Simulation summary

polar Pca2₁ phase of HfO2 with 6.25 cat.% Sc and compensating vacancies on 1.56% of O sites, (001) film, in-plane biaxial strain -2%, a single quasi-random Hf30Sc2O63 configuration, best (lowest) unconstrained path found for reversing P in 32 f.u. by PBEsol (remark: not checked against measurements; the path passes a structure below both polar states) => polarization reversal barrier 27.3 meV per formula unit